WFe2Al [P4/mmm], (110) surface, 16.1 Å film by SevenNet-0 (machine-learned potential) → surface formation energy 2.1 J/m^2
GdPt2Si2 [P4/nmm, tetragonal], cobalt-for-platinum substitution (Co_{Pt}) (5-fold site), dopant: Co, 25% by DFT-HSE06 → maximum site-projected spin moment 7.124 Bohr magnetons
Cu2HgSnSSe3 [Cm], Bi substituting for Se (site 1 of 2), 1 in 12 by r²SCAN+rVV10 (remark: doubtful: it includes the strain energy of another functional's geometry) → substitution energy 1.4 eV
MgY2F8 (001) surface [C2/m, monoclinic], 4.3 Å slab by TASK (remark: doubtful: the result may have an error that comes from the set-up or the analysis) → calculated band gap 9.8 eV
SrZrPI [R3m, rhombohedral], calcium-for-strontium substitution (Ca_{Sr}), 1 in every 7 substituted by SevenNet-l3i5 (machine-learned potential) → substitution energy 0.0 eV
β-K2SO4-type Ba2SiO4, magnesium-for-barium substitution (Mg_{Ba}) (20-fold site), 1 in every 8 substituted by DFT-HSE06 → calculated maximum bandgap in the neighbourhood of the Fermi energy 5.509 eV, calculated occupied-unoccupied gap 5.509 eV
TaNb4VC3 [P3m1, trigonal], boron-for-carbon substitution (B_{C}) (next to 3 Nb and 3 V), 1 in every 12 substituted by DFT-r2SCAN → N(E) within ~0.4 eV of E_F 0.449 states/eV per atom
famatinite Cu3SbS4 [I-42m], Ge substituting for S, 1 in 16 by r²SCAN+D3(BJ) → substitution energy 1.8 eV
CsRbSr2Cl6 [Cmmm] by PBEsol+D3(BJ) (remark: doubtful: the cell and its end members may not have kept one structure) → formation energy referenced to the P4/mbm phases of CsSrCl3 and RbSrCl3 1.226 meV/atom
Au2GaTe3 (010) surface [Cc, monoclinic], 6.6 Å slab by DFT-r2SCAN → mean nearest-neighbour distance 2.630 Å, distance between the top and bottom atomic planes of the slab 4.965 Å, shortest interatomic distance d_min 2.598 Å
V5Se4 [I4/m], (110) surface, 6.5 Å film by DFT-PBEsol → net spin moment 0.2 μB/atom
beta-SnB4O7, gallium-for-boron substitution (Ga_{B}) (site 1 of 2), 1 in every 16 substituted by DFT-r2SCAN → substitution energy 2.5 eV
MgGaAlO4 [C2/m], neutral Al vacancy, 42-atom cell by DFT-PBEsol → net spin magnetisation per cell 3 Bohr magnetons, maximum site-projected spin moment 0.490 Bohr magnetons
Ca4Sb2N [I4/mmm, tetragonal] by DFT (LDA) (remark: doubtful: it includes the strain energy of another functional's geometry) → E_form -1.2 eV/atom
Si3C [P-1] by DFT-PBEsol → unit-cell edge length a 3.355 Å, unit-cell edge length b 6.046 Å, cell length c 11.70 Å
CuCNS [P63mc], Bi substituting for Cu, 1 in 8 by DFT-PBEsol → mean shortest interatomic distance from the doping site 2.414 Å
La3FeAl3Si2 [P-62m, hexagonal] by DFT-PBEsol → B_0 81 GPa
Mg6CdZnO8 [Cmmm, orthorhombic], antimony-for-magnesium substitution (Sb_{Mg}) (site 2 of 2), 1 in every 12 substituted by DFT-PBEsol → substitution energy 6.8 eV
Ti3AuAl2 [Cmmm], (010) surface, 5.9 Å film by DFT-PBEsol → work function 4.1 eV
Bi2InS4Cl (010) surface [C2/m, monoclinic], 5.8 Å slab by DFT-HSE06 → calculated band gap 2.2 eV
Sc3Ir2Ga3 [P31m, trigonal], lanthanum-for-scandium substitution (La_{Sc}), 1 in every 9 substituted by PET-OMAD-S (machine-learned potential) → substitution energy 0.4 eV
HfAu2Zn [Fm-3m, cubic] by DFT-HSE06 → calculated band gap 0.0 eV
WGe2 [I4/mmm, tetragonal], silver-for-germanium substitution (Ag_{Ge}), 1 in every 18 substituted by DFT (LDA) → N(E) within ~0.4 eV of E_F 0.345 states/eV per atom
ilmenite-type ZnSnO3 (0001) surface, 4.7 Å slab by DFT-PBEsol → valence band maximum below the vacuum level 6.8 eV
In4Ga4As7Sb [Pm, monoclinic] by DFT-r2SCAN → unit-cell edge length a 7.279 Å, unit-cell edge length b 4.192 Å, cell length c 13.83 Å
MgPb2S3 [P-3m1], (11-20) surface, 12.0 Å film by PET-MAD-S 1.6 (machine-learned potential) (remark: doubtful: the cells may differ in a second way, such as a distortion that only some of them made, so their differences needn't come from the stated change) → surface formation energy 0.4 J/m^2
Nb2WMoSe8 [P3m1, trigonal], neutral selenium vacancy defect (v_{Se}) (site 4 of 8), 36-atom supercell by r²SCAN+rVV10 → N(E) within ~0.4 eV of E_F 0.406 states/eV per atom
BrI [Cmcm, orthorhombic] by r²SCAN+D3(BJ) → electron effective mass m* 0.67 mₑ
ScHfZnIn [P4mm], (110) surface, 8.9 Å film by DFT-r2SCAN → work function 3.8 eV
CaH2PbO2Br2 (010) surface [Cm, monoclinic], 7.8 Å slab by DFT-PBEsol → EA 2.4 eV
YWC2 (110) surface [Pnma, orthorhombic], 7.2 Å slab by DFT-PBEsol → surface formation energy 2.6 J/m^2
La4GeSb, slab model of the (001) surface, slab thickness of about 9 Å, indexed in the ordered cell, Sb atoms nearest the surface replaced with P by vdW-DF3-opt2 (remark: doubtful) → N(E) within ~0.2 eV of E_F 1.605 states/eV per atom